Q: What does DFT-PBE give for diamond cubic elemental silicon (111) (space group Fd-3m) (d<sub>slab</sub> = 12.6 Å, hydrogen termination)?
A: The excess energy per unit surface area vs. the bulk and free H<sub>2</sub> molecules is 0.110 J m-2.

Q: What does PBEsol+D3(BJ)+SOC give for 4H-germanium (0001) (space group P6<sub>3</sub>/mmc) (d<sub>slab</sub> = 19.7 Å, hydrogen termination) (remark: doubtful: it includes the strain energy of another functional's geometry)?
A: The excess energy per unit surface area vs. the bulk and free H<sub>2</sub> molecules is 0.469 J m-2.

Task: estimate the rSCAN result for the (11-20) surface of SiGe (space group R-3m) (5.9 Å film, hydrogen-capped) (remark: doubtful: it includes the strain energy of another functional's geometry).
Answer: excess energy per unit surface area vs. the bulk and free H<sub>2</sub> molecules 0.203 J m-2

Task: estimate the DFT (LDA) result for 3C-carborundum (110) (space group F-43m) (d<sub>slab</sub> = 6.2 Å, hydrogen termination) (remark: doubtful: it includes the strain energy of another functional's geometry).
Answer: excess energy per unit surface area vs. the bulk and free H<sub>2</sub> molecules -0.182 J m-2